Calculated properties

Formula & System & Method & Remark & Equilibrium trap charge state with E$_{F}$ at E$_{v}$ of a-InGaZnO$_{4}$ [e] & Charge state of lowest formation energy at the conduction band minimum of amorphous InGaZnO$_{4}$ [e] \\
\hline
near-interface W_Ga with added F in a-SiO$_{2}$/a-InGaZnO$_{4}$ (model 2) & z = 2.5 Å into amorphous InGaZnO$_{4}$, with z = 0 at interface 1 & TASK & one site in one model; shallow levels aren't counted; includes a wider rearrangement of the stack & 2 & 1 \\
Ga vacancy containing extra H near the interface of amorphous Al$_{2}$O$_{3}$ on amorphous InGaZnO$_{4}$ & z = 2.2 Å into amorphous InGaZnO$_{4}$, with z = 0 at interface 1 & TASK & one site in one model; shallow levels aren't counted; the passivant doesn't stay bonded at the defect; includes a wider rearrangement of the stack; its depth differs with its charge & 2 & -2 \\